Calculated properties

At the a study of an altermagnet's splitting in HSE06 (with r2SCAN's k-mesh correction) level, orthorhombic manganese germanium nitride (space group Pna2_1) (remark: from a coarse k-mesh) shows a mean altermagnetic splitting in HSE06 of 0.021 eV. At the a study of an altermagnet's splitting in HSE06 (with r2SCAN+U's k-mesh correction) level, orthorhombic bismuth ferrite (space group Ima2) (remark: from a coarse k-mesh) shows a mean altermagnetic splitting in HSE06 of 0.065 eV. According to HSE, Ni2GaOF5 (space group Pca21) (remark: from a coarse k-mesh) has a mean altermagnetic splitting in HSE06 of 0.002 eV. According to a test of r2SCAN+U's magnetic order (no splitting calculated), monoclinic FeCrO4F (space group C2/c) has a mean altermagnetic splitting in HSE06 of 0.000 eV.